r2SCAN-L predicts that CaZnW₂O₈ (space group #82) has a ΔH_f of -2.35 eV/atom.

PBEsol gives Cd2Sn2P3Sb (space group C2) (remark: without LO-TO splitting) a top zone-centre optical mode of 323 cm⁻¹.